Simulation summary

Within r2SCAN, Y2CoPt4Ge3 (space group P-4m2) is found to have an electrons per atom (filled shells, Ge 4s) of 1.4, a band centre from the Fermi level (filled shells, Ge 4s) of -9.74 eV, an electrons per atom (filled shells, Ge 4p) of 3.0 and a band centre from the Fermi level (filled shells, Ge 4p) of -4.17 eV.
Rb4La3SbS8 (space group R-3m) was studied in r2SCAN+rVV10, where its hole mass (in the ab plane) equals 0.96 m_e and its hole mass (along c) equals 17 m_e.
Within r2SCAN shifted to the HSE06 gap, Ba2(TeO2)(TeO3) (space group Pm) is found to have a computed onset above band gap of 1.19 eV, an onset of direct absorption at 10 per μm of 4.21 eV, a direct absorption at 589 nm of 0.15 per μm and an efficiency of an ideal solar cell 0.5 μm thick by direct absorption of 6.5 %.
YScSe3 (space group C2) was studied in r2SCAN+rVV10, where its energy above hull equals 25 meV/atom, its cohesive energy equals 5.39 eV/atom and its density equals 4.76 g/cm³.
Within r2SCAN+rVV10, Tl2Cd(CO3)2 (space group R-3m) is found to have an energy of formation of -1.35 eV per atom.
Ba4Bi3ZnO12 (space group Im-3m) was studied in r2SCAN, where its plasma frequency equals 2.66 eV, its rms Fermi velocity equals 8.13 ×10⁵ m/s and its resistivity times mean free path equals 56.8 ×10⁻¹⁶ Ω m².
Within r2SCAN, SrZn2In2 (space group I4/mmm) is found to have an interband ε2 (0.5 eV) of 27, an interband ε2 (0.75 eV) of 22, an interband ε2 (1 eV) of 12, an interband ε2 (1.25 eV) of 15, an interband ε2 (1.5 eV) of 21 and an interband ε2 (2 eV) of 17.
Sr3TiNb4O15 (space group Pc) was studied in HSE06, where its computed least direct gap equals 4.15 eV and its computed band gap with spin-orbit coupling equals 3.65 eV.
Within r2SCAN, La8Co3 (space group R-3) is found to have an electrons per atom (filled shells, La 5d) of 2.3, a band centre from the Fermi level (filled shells, La 5d) of -1.44 eV, an electrons per atom (filled shells, La 4f) of 0.2, a band centre from the Fermi level (filled shells, La 4f) of -1.26 eV, an electrons per atom (filled shells, Co 3d) of 7.9 and a band centre from the Fermi level (filled shells, Co 3d) of -1.69 eV.
InMoO4 (space group C2/c) was studied in r2SCAN+U, where its volume equals 11.5 Å³ per atom.
Within r2SCAN, Ni8InSn2 (space group Immm) is found to have a plasma frequency of 3.89 eV, a rms Fermi velocity of 3.30 ×10⁵ m/s, a resistivity times mean free path of 12.0 ×10⁻¹⁶ Ω m², a lowest plasma frequency of 3.59 eV, a highest plasma frequency of 4.41 eV and a resistivity times mean free path along best axis of 9.40 ×10⁻¹⁶ Ω m².
Within r2SCAN, Eu2Rh3Ga9 (space group Cmcm) is found to have an electrons per atom (filled shells, Ga 4s) of 1.0, a band centre from the Fermi level (filled shells, Ga 4s) of -6.49 eV, an electrons per atom (filled shells, Ga 4p) of 1.9 and a band centre from the Fermi level (filled shells, Ga 4p) of -3.48 eV.
Sc5Cu (space group C2/m) was studied in r2SCAN, where its states at the Fermi level per eV per atom of its element (Sc 3d) equals 0.93 and its states at the Fermi level per eV per atom of its element (Cu 3d) equals 0.16.
WPt6In (space group P4/mmm) was studied in r2SCAN, where its states at the Fermi level per eV per atom of its element (W 5d) equals 1.52, its states at the Fermi level per eV per atom of its element (Pt 5d) equals 0.31, its states at the Fermi level per eV per atom of its element (In 5s) equals 0.016 and its states at the Fermi level per eV per atom of its element (In 5p) equals 0.32.
Within r2SCAN+U, MgGe4V8O16F8 (space group P1) is found to have a nearest neighbours (Ge–O) of 1.70 Å, a nearest neighbours (Mg–O) of 1.90 Å, a nearest neighbours (V–F) of 1.91 Å, a nearest neighbours (V–O) of 1.91 Å and a nearest neighbours (Mg–F) of 1.95 Å.
K2SrCl4 (space group Pbam) was studied in r2SCAN+rVV10, where its hole mass (along b) equals 3.5 m_e, its hole mass (along c) equals 3.8 m_e and its hole mass (along a) equals 5.7 m_e.
Ti3NbGa2 (space group P4/mmm) was studied in r2SCAN, where its electrons per atom (filled shells, Ga 4p) equals 2.4 and its band centre from the Fermi level (filled shells, Ga 4p) equals -2.74 eV.
Within r2SCAN, CaYMg2 (space group P4/mmm) is found to have a colour CIELAB (L*) of 76, a colour CIELAB (a*) of 4, a colour CIELAB (b*) of 3 and a colour CIELAB (C*) of 5.
BaNiRuAs2 (space group I-4m2) was studied in r2SCAN, where its magnetisation equals 0.051 T and its spin polarisation at Fermi level equals 30 %.
NiPdPt (space group Cmcm) was studied in r2SCAN, where its interband ε2 (3 eV) equals 13 and its interband ε2 (5 eV) equals 4.6.
NiPtSb (space group P21/m) was studied in r2SCAN, where its reflectance (450 nm) equals 47 %, its reflectance (550 nm) equals 49 %, its reflectance (633 nm) equals 53 % and its reflectance (650 nm) equals 53 %.
Within r2SCAN, EuHfRh2 (space group P4/mmm) is found to have a quadrupole coupling size (Hf) of 121 MHz, a highest NQR line (Hf) of 26.0 MHz, a field gradient Vzz (Rh) of 1.63 ×10²¹ V/m² and a field gradient's asymmetry (Rh) of 0.00.
Within r2SCAN, the 121Sb Mössbauer spectrum of K3SbO3 (space group P213) is found to have an isomer shift against InSb (Sb) of 0.97 mm/s, a quadrupole coupling (Sb) of 12.28 mm/s, a field gradient Vzz (Sb) of -28.0 ×10²¹ V/m² and a field gradient's asymmetry (Sb) of 0.00.
Within r2SCAN+U+rVV10 shifted to the HSE06 gap, Tl2InCrCl6 (space group R-3) is found to have a refractive index at 589 nm (across c) of 2.52 and a refractive index at 589 nm (along c) of 2.43.
Within r2SCAN, Mg14ZnBi (space group Amm2) is found to have a unscreened plasma energy of free electrons of 4.73 eV, a least unscreened plasma energy over polarisations of 4.48 eV, a lowest plasmon of 11.34 eV, a plasmonic quality −ε1/ε2 at 633 nm of 2.0, a sunlight absorbed by an opaque piece of 14 % and a daylight through a 10 nm film of 19 %.
Within r2SCAN, Zr3Rh2Ga4 (space group P-6) is found to have a states at the Fermi level per eV per atom of its element (Zr 4d) of 0.66, a states at the Fermi level per eV per atom of its element (Rh 4d) of 0.25, a states at the Fermi level per eV per atom of its element (Ga 4s) of 0.018 and a states at the Fermi level per eV per atom of its element (Ga 4p) of 0.23.
Within r2SCAN+rVV10, magnesium dodecahydrododecaborate (space group Cc) is found to have a mean electron mass of 2.00 electron masses.
NiHfF6 (space group Fm-3m) was studied in HSE06, where its computed least direct gap equals 6.68 eV and its computed band gap with spin-orbit coupling equals 6.62 eV.
Zn4Al5 (space group I4/mmm) was studied in r2SCAN, where its absorption of a small sphere in water (400 to 700 nm) equals 4.5 μm²/μm³ and its absorption of a small sphere in water (700 to 1350 nm) equals 1.1 μm²/μm³.
Within r2SCAN+rVV10, CuPS3 (space group R-3) is found to have a states at the Fermi level of 0.36 per eV per atom.
Within r2SCAN, Fe2Ni8Si (space group C2/m) is found to have a mean Bader charge (Fe) of 0.44 e, a mean Bader charge (Ni) of -0.15 e and a mean Bader charge (Si) of 0.35 e.
K2SrCd2Se4 (space group C2/m) was studied in r2SCAN+rVV10, where its distance to the next valence band equals 0.14 eV.